First-principles data

| Crystal | Symmetry | System | Theory | Remark | Equilibrium activation energy of diffusion by Rh vacancies, from its most stable site (Rh-rich) [eV] | Equilibrium activation energy of diffusion by Rh vacancies, from its most stable site (Al-rich) [eV] |
|---|---|---|---|---|---|---|
| RhAl (rhodium aluminide) | Pm-3m, #221 | solute Si atoms, rich limits from the elemental reference phases or the onset of spontaneous vacancy formation, neglecting secondary compound phases | r²SCAN | this method missed its lab check; this route is in doubt | 9.19 | 3.85 |